{"compound": "Co-Pt compound Co3Pt7", "space_group": "No. 12", "method": "EAM (force field)", "Voigt–Reuss–Hill shear modulus [GPa]": 77.98, "modulus of elasticity (Hill average) [GPa]": 213.7, "Voigt-Reuss-Hill Poisson ratio ν_VRH": 0.370, "polycrystalline longitudinal sound velocity [km/s]": 4.506, "transverse wave speed c_T in a polycrystalline solid [km/s]": 2.045, "Debye temperature from elastic constants [K]": 286.6}
{"compound": "Hf3ZrS2Se6", "space_group": "No. 156", "method": "MACE-MPA-0+D3(BJ) (machine-learned potential)", "Voigt–Reuss–Hill shear modulus [GPa]": 24.03, "modulus of elasticity (Hill average) [GPa]": 58.21, "C11 [GPa]": 121.0, "C12 [GPa]": 18.77, "C13 [GPa]": 7.15, "C33 [GPa]": 39.71}
{"compound": "InB3AsSb3", "space_group": "No. 38", "method": "MACE-MPA-0 (machine-learned potential)", "Voigt–Reuss–Hill shear modulus [GPa]": 28.20, "modulus of elasticity (Hill average) [GPa]": 75.63, "Voigt-Reuss-Hill Poisson ratio ν_VRH": 0.341, "Vickers hardness H_V from an empirical formula [GPa]": 4.258, "polycrystalline longitudinal sound velocity [km/s]": 4.465, "transverse wave speed c_T in a polycrystalline solid [km/s]": 2.193}
{"compound": "Cu-Pt-In compound Cu7PtIn", "space_group": "No. 44", "method": "MACE-MPA-0 (machine-learned potential)", "Voigt–Reuss–Hill shear modulus [GPa]": 43.61, "modulus of elasticity (Hill average) [GPa]": 117.5, "Voigt-Reuss-Hill Poisson ratio ν_VRH": 0.347, "polycrystalline longitudinal sound velocity [km/s]": 4.255, "transverse wave speed c_T in a polycrystalline solid [km/s]": 2.057, "Debye temperature from elastic constants [K]": 289.0}
{"compound": "cadmium metastannate", "space_group": "No. 155", "method": "PBEsol", "Voigt–Reuss–Hill shear modulus [GPa]": 48.86, "modulus of elasticity (Hill average) [GPa]": 132.4, "C11 [GPa]": 242.2, "C12 [GPa]": 149.7, "C13 [GPa]": 101.8}
{"compound": "Ga2Al4Sb3As3", "space_group": "No. 156", "method": "MACE-MPA-0 (machine-learned potential)", "Voigt–Reuss–Hill shear modulus [GPa]": 27.91, "modulus of elasticity (Hill average) [GPa]": 72.45, "C11 [GPa]": 96.55, "C12 [GPa]": 42.92, "C13 [GPa]": 35.55, "C33 [GPa]": 118.2}
{"compound": "Cd4HgSTe4", "space_group": "No. 160", "method": "PBEsol", "Voigt–Reuss–Hill shear modulus [GPa]": 14.06, "modulus of elasticity (Hill average) [GPa]": 38.09, "C11 [GPa]": 65.88, "C12 [GPa]": 33.89, "C13 [GPa]": 30.14, "C33 [GPa]": 71.73}
{"compound": "Pt-Ir-Cu-Al compound Pt3Ir2CuAl6", "space_group": "No. 65", "method": "PET-OMat-S (machine-learned potential)", "Voigt–Reuss–Hill shear modulus [GPa]": 59.58, "modulus of elasticity (Hill average) [GPa]": 161.1, "Voigt-Reuss-Hill Poisson ratio ν_VRH": 0.352, "polycrystalline longitudinal sound velocity [km/s]": 4.729, "transverse wave speed c_T in a polycrystalline solid [km/s]": 2.260, "Debye temperature from elastic constants [K]": 312.6}
{"compound": "Ti-Mn-Au compound Ti4MnAu3", "space_group": "No. 123", "method": "MACE-MPA-0 (machine-learned potential)", "Voigt–Reuss–Hill shear modulus [GPa]": 31.11, "modulus of elasticity (Hill average) [GPa]": 86.26, "C11 [GPa]": 174.0, "C12 [GPa]": 81.08, "C13 [GPa]": 122.1, "C33 [GPa]": 142.7}
{"compound": "Cr-Fe compound Cr5Fe", "space_group": "No. 65", "method": "PET-OMat-S (machine-learned potential)", "Voigt–Reuss–Hill shear modulus [GPa]": 105.1, "modulus of elasticity (Hill average) [GPa]": 265.1, "Voigt-Reuss-Hill Poisson ratio ν_VRH": 0.261, "polycrystalline longitudinal sound velocity [km/s]": 6.533, "transverse wave speed c_T in a polycrystalline solid [km/s]": 3.715, "Debye temperature from elastic constants [K]": 545.0}
{"compound": "aluminum gallium nitride AlGa3N4", "space_group": "No. 25", "method": "PBEsol", "Voigt–Reuss–Hill shear modulus [GPa]": 109.2, "modulus of elasticity (Hill average) [GPa]": 275.2, "Voigt-Reuss-Hill Poisson ratio ν_VRH": 0.261, "Vickers hardness H_V from an empirical formula [GPa]": 16.48, "polycrystalline longitudinal sound velocity [km/s]": 7.868}
{"compound": "Zr4Si4Te2SeS", "space_group": "Ama2", "method": "MACE-MPA-0 (machine-learned potential)", "remark": "doubtful: it relaxed to a cell whose proportions differ from the given one's by over 8%", "Voigt–Reuss–Hill shear modulus [GPa]": 47.06, "modulus of elasticity (Hill average) [GPa]": 115.8, "maximum zone-centre phonon frequency ω_max of the modelled cell [cm⁻¹]": 291.1, "relative energy E_rel (reference: I4mm ordering) [meV per atom]": -1.521, "Voigt-Reuss-Hill Poisson ratio ν_VRH": 0.231, "polycrystalline longitudinal sound velocity [km/s]": 4.903}
{"compound": "Li2Lu2Pd2SnSi", "space_group": "No. 160", "method": "PET-OMat-S (machine-learned potential)", "Voigt–Reuss–Hill shear modulus [GPa]": 42.23, "modulus of elasticity (Hill average) [GPa]": 110.0, "C11 [GPa]": 162.0, "C12 [GPa]": 66.50, "C13 [GPa]": 49.07, "C33 [GPa]": 182.9}
{"compound": "Sr2VInAl2S8", "space_group": "No. 111", "method": "HSE06", "Voigt–Reuss–Hill shear modulus [GPa]": 18.73, "modulus of elasticity (Hill average) [GPa]": 47.73, "C11 [GPa]": 55.62, "C12 [GPa]": 19.47, "C13 [GPa]": 16.94, "C33 [GPa]": 111.2}
{"compound": "TiSTe", "space_group": "No. 24", "method": "MACE-MPA-0 (machine-learned potential)", "Voigt–Reuss–Hill shear modulus [GPa]": 8.05, "modulus of elasticity (Hill average) [GPa]": 20.21, "Voigt-Reuss-Hill Poisson ratio ν_VRH": 0.256, "polycrystalline longitudinal sound velocity [km/s]": 2.625, "transverse wave speed c_T in a polycrystalline solid [km/s]": 1.502, "Debye temperature from elastic constants [K]": 156.2}
{"compound": "Ta3V2CN4", "space_group": "No. 156", "method": "PET-OMat-S (machine-learned potential)", "Voigt–Reuss–Hill shear modulus [GPa]": 205.0, "modulus of elasticity (Hill average) [GPa]": 506.7, "C11 [GPa]": 598.4, "C12 [GPa]": 167.9, "C13 [GPa]": 152.2, "C33 [GPa]": 749.6}